Calculated properties

According to r2SCAN+rVV10, manganese-doped tetragonal HfO2 (space group P42/nmc) with Mn on 9.38% of its cation sites and compensating vacancies on 4.69% of its O sites (fully relaxed, single Hf29Mn3O61 SQS) (remark: the tetragonal cell is distorted, and is tetragonal only on average) has a mean Born effective charge of Mn of 2.55 e, a mean Born effective charge of Hf of 5.17 e and a mean Born effective charge of O of -2.58 e.